{"compound": "SiO₂(101) (α-cristobalite, 4.9 single silanols/nm²)", "system": "band of the rock of CH3 bonded to N (the 4th highest in wavenumber of 4 such; 3 modes per cell) at the reacting site after the step Hf-O-H* + SiH(NMe2)3 → Hf-O-SiH(NMe2)2* + HNMe2 (earlier: HfCl4 binds at O-H and loses Cl as HCl, then H2O replaces the grafted group's Cl with OH, releasing HCl (three times)), 1.6 nm² cell", "method": "rev-vdW-DF2", "remark": "not checked against measurements; the product may have lower forms", "infrared intensity I⊥ (per cell, field perpendicular to the surface plane) [km/mol]": 7.6}